Computed values

We ran G0W0@ωB97X-D3(BJ)//ωB97X-D3(BJ) on gaseous CoCl2(OH) (name: dichloro(hydroxo)cobalt) (remark: not checked against measurements) and found that its binding energy of occupied level 25 (counted from the highest, with levels of like energy grouped) is 31.7 eV. When gaseous Al(acac)2 (name: bis(acetylacetonato)aluminium) is calculated with G0W0@ωB97X-D3(BJ)//ωB97X-D3(BJ) (remark: not checked against measurements), the binding energy of occupied level 25 (counted from the highest, with levels of like energy grouped) is 15.3 eV, the binding energy of occupied level 26 (counted from the highest, with levels of like energy grouped) is 15.7 eV, the binding energy of occupied level 27 (counted from the highest, with levels of like energy grouped) is 15.8 eV, the binding energy of occupied level 28 (counted from the highest, with levels of like energy grouped) is 16.2 eV, the binding energy of occupied level 29 (counted from the highest, with levels of like energy grouped) is 17.2 eV and the binding energy of occupied level 30 (counted from the highest, with levels of like energy grouped) is 17.3 eV.